Computed values

[PBEsol (partly with r2SCAN force constants) + T-matrix and Boltzmann transport] zinc-blende SiC, Co substituting for Si, charge +1, no free-carrier scattering (remark: the same calculation in r2SCAN missed its lab check on dopants that give free carriers; the defect's scattering is probably a little low; may not be converged in the phonon mesh; from a small supercell, whose images affect the defect strongly): κL at 300 K with 1 × 10¹⁷ defects/cm³ = 482 W m-1 K-1, κ_lat(300 K) at a defect concentration of 1×10¹⁸ cm⁻³ = 473 W m-1 K-1, phonon contribution to the thermal conductivity at 300 K with 1 × 10¹⁹ defects per cm³ = 412 W m-1 K-1, lattice contribution to the thermal conductivity at 300 K with 1 × 10²⁰ defects per cm³ = 251 W m-1 K-1, κ_lat(300 K) at a defect concentration of 1×10²¹ cm⁻³ = 115 W m-1 K-1